r2SCAN+U gives GaTaVO6 (#102) a hole effective mass in the ab plane of 9.3 m0 and a hole effective mass along c of 10 m0.
r2SCAN+rVV10 predicts that Sr2SnSbP (#11) has a 46 component of the elastic stiffness tensor in Voigt notation of -6.1 GPa.
r2SCAN meta-GGA gives CoPd (#123) a Co 3d electron count per atom (filled states) of 7.6, an EF-referenced center of mass of the occupied Co 3d partial DOS of -2.69 eV, a Pd 4d electron count per atom (filled states) of 9.3 and an EF-referenced center of mass of the occupied Pd 4d partial DOS of -3.46 eV.
r2SCAN meta-GGA predicts that VPd8 (I4/mmm) has a maximum sphere-projected spin moment of 1.05 Bohr magnetons.
r2SCAN+rVV10 gives AuSnAs (#5) a bulk modulus B0 of 62 GPa.
r2SCAN meta-GGA predicts that Mg5Ni4Ag (#123) has a V/N of 14.6 A^3/atom.
r2SCAN meta-GGA gives LiCePu2S4 (#10) a DOS(EF) of 0.47 per eV per atom.
r2SCAN meta-GGA predicts that Hg3(AsO4)Br (#198) has a formation energy relative to the convex hull of 0.0 meV per atom, an E_coh per atom of 2.70 eV per atom, a ρ_calc of 8.79 g/cm^3 and a heat of formation with spin-orbit effects included of -0.814 eV per atom.
r2SCAN+U gives Rb5Np2Cl12 (#2) an EF-referenced center of mass of the occupied Cl 3p partial DOS of -2.57 eV.
r2SCAN+rVV10 predicts that C2H8CdN4O8Re2S2 (#2) has a ΔE(VB1–VB2) of 0.10 eV.
r2SCAN+rVV10 predicts that Ga4TeSe3 (P63mc) has an electron effective mass mn* (density of states) of 0.15 m0, an effective DOS Nc (T = 300 K) of 1.4e+18 per cm³, an energy difference between the first and second conduction bands of 0.17 eV, a valence-band hole effective mass of 0.39 m0, a density-of-states mass md* for holes of 0.74 m0 and a Nv at 300 K of 1.6e+19 per cm³.
r2SCAN meta-GGA predicts that Ta4VW5 (#123) has an average Bader volume per Ta atom of 14.6 Å^3, an average Bader volume per V atom of 10.6 Å^3 and an average Bader volume per W atom of 18.9 Å^3.
r2SCAN+U gives Na3Cr(PO4)2 (#12) a bulk modulus B0 of 92 GPa.
HSE06 hybrid DFT predicts that C7H2Br2FN (#14) has a theoretical bandgap energy of 4.16 eV.
r2SCAN meta-GGA gives HfFeGe (#129) a magnetic moment at the Hf site of -0.05 Bohr magnetons and a magnetic moment at the Fe site of 2.74 Bohr magnetons.
r2SCAN meta-GGA gives YRhSi (#129) a mean Bader effective charge QB of Y of 1.55 e, a mean Bader effective charge QB of Rh of -1.03 e and a mean Bader effective charge QB of Si of -0.52 e.
r2SCAN meta-GGA gives MgAg4Al2 (#139) a ρλ figure of merit along the worst transport axis of 15.3 ×10⁻¹⁶ Ω m².
r2SCAN meta-GGA predicts that La8CoNi2Rh (#10) has a site-averaged Co spin moment (incl. induced contributions) of 0.41 Bohr magnetons.
r2SCAN meta-GGA gives LaYPtCu (#38) a shortest Pt–Cu bond length of 2.78 Å, a shortest Y–Cu bond length of 2.96 Å and a shortest La–Pt bond length of 3.00 Å.
r2SCAN meta-GGA predicts that SrNiZnGe2 (#119) has a Ge 4p electron count per atom (filled states) of 3.6 and an EF-referenced center of mass of the occupied Ge 4p partial DOS of -2.92 eV.
r2SCAN meta-GGA predicts that Au2GeSb (#166) has a Sb 5s electron count per atom (filled states) of 1.9, an EF-referenced center of mass of the occupied Sb 5s partial DOS of -9.21 eV, a Sb 5p electron count per atom (filled states) of 3.3 and an EF-referenced center of mass of the occupied Sb 5p partial DOS of -3.54 eV.
r2SCAN meta-GGA gives Mg2Ni2Sn (#71) a N_3d(EF) of Ni in states/(eV·Ni atom) of 0.50, a N_5s(EF) of Sn in states/(eV·Sn atom) of 0.048 and a N_5p(EF) of Sn in states/(eV·Sn atom) of 0.54.
r2SCAN+rVV10 predicts that Tl2LaCeSe4 (#10) has a saturation magnetisation μ_0M_s of 0.046 T.
r2SCAN meta-GGA predicts that PtAuSb4 (#14) has a 11 component of the elastic stiffness tensor in Voigt notation of 178 GPa, a 12 component of the elastic stiffness tensor in Voigt notation of 52.8 GPa, a 13 component of the elastic stiffness tensor in Voigt notation of 53.9 GPa, a 22 component of the elastic stiffness tensor in Voigt notation of 180 GPa, a 23 component of the elastic stiffness tensor in Voigt notation of 55.4 GPa and a 33 component of the elastic stiffness tensor in Voigt notation of 179 GPa.